DFT results

Calculations on a 2D sheet of 6R-lead diiodide (1 layer) with r²SCAN+rVV10 yield a valence band maximum below the vacuum level of 6.61 eV.

Calculations on the (111) surface of L12 Sc3In (10.3 Å film) with GGA-PBEsol yield a nearest-neighbor distance averaged over all atoms of 3.116 Å, a film thickness t from the outermost nuclear positions of 7.792 Å and a minimum distance between any two atoms of 3.102 Å.

With r²SCAN, we obtain for HfZr2TiNbN5 (Imm2) an avg. distance from Zr to its 6 NNs of 2.259 Å.

Calculations on CdI2-type cobalt dioxide with r²SCAN+rVV10 yield a magnetization M of 0.34 Bohr magnetons per atom.